Computed values

Ru in #194 ((11-20) biaxial tension, equal in-plane strains, zero out-of-plane normal stress) was studied in r2SCAN, where its Ru–Ru distance for the most elongated neighbor pair under 0% biaxial strain equals 2.641 Å, its Ru–Ru distance for the most elongated neighbor pair under 0.8% biaxial strain equals 2.659 Å, its Ru–Ru distance for the most elongated neighbor pair under 2% biaxial strain equals 2.688 Å, its Ru–Ru distance for the most elongated neighbor pair under 4% biaxial strain equals 2.736 Å and its Ru–Ru distance for the most elongated neighbor pair under 6% biaxial strain equals 2.786 Å.